GGA-PBEsol run on Au1 Sb2 (space group Fm3̄m), fixed AuAl₂ cell finished: average DOS within approximately ±0.2 eV of the Fermi level = 0.474 states/eV per atom, average vF = 9.589 10⁵ m/s, elastic tensor component C11 = 359.2 GPa, elastic tensor component C12 = 366.2 GPa, elastic tensor component C44 = -24.82 GPa
HSE run on Ag3 Mg5 (space group Cmmm) finished: average DOS within approximately ±0.2 eV of the Fermi level = 0.232 states/eV per atom
HSE12+SOC run on Al4 Au3 Ge1 La2 (space group P4̄m2), uniaxial strain ∥ [100]: -1% finished: average DOS within approximately ±0.2 eV of the Fermi level = 0.288 states/eV per atom
GGA-PBEsol run on Au5Ag4Sb (space group P3m1), at 8 GPa finished: average DOS within approximately ±0.2 eV of the Fermi level = 0.266 states/eV per atom
PBEsol+SOC run on Co1 Mn1 Sn1 (space group I4mm) finished: average DOS within approximately ±0.2 eV of the Fermi level = 1.024 states/eV per atom, maximum local spin moment = 3.109 Bohr magnetons, largest magnitude of the atomic orbital moment μL = 0.072 Bohr magnetons
PBEsol+SOC run on Ag1 Ir2 Rh3 (space group P3m1) finished: average DOS within approximately ±0.2 eV of the Fermi level = 1.216 states/eV per atom
HSE run on A15 V₃Au (space group Pm3̄n), -0.75% (111) biaxial strain finished: average DOS within approximately ±0.2 eV of the Fermi level = 0.594 states/eV per atom
GGA-PBEsol run on ScPb2VO6 (space group P4/mmm) finished: average DOS within approximately ±0.2 eV of the Fermi level = 0.074 states/eV per atom
GGA-PBEsol run on MnCo4Al5 (space group P4/mmm) finished: average DOS within approximately ±0.2 eV of the Fermi level = 0.470 states/eV per atom, degree of spin polarisation around EF = -17.74 %, maximum local spin moment = 1.922 Bohr magnetons
GGA-PBEsol run on CaAuZn2Ga (space group I4mm) finished: average DOS within approximately ±0.2 eV of the Fermi level = 0.450 states/eV per atom
AM05 run on TiBi2Sb (space group Cmc21) finished: average DOS within approximately ±0.2 eV of the Fermi level = 0.591 states/eV per atom
HSE run on Ir1 Lu2 Ru1 (space group Fm3̄m), fixed Sc₂RuIr cell finished: average DOS within approximately ±0.2 eV of the Fermi level = 0.306 states/eV per atom, average vF = 10.27 10⁵ m/s, shear modulus (VRH average) = 108.8 GPa, VRH Young's modulus = 284.1 GPa, elastic tensor component C11 = 387.0 GPa, elastic tensor component C12 = 172.8 GPa